1. MgHg2SSe2 in P3m1: r²SCAN (remark: doubtful) ΔEf -0.5 eV atom⁻¹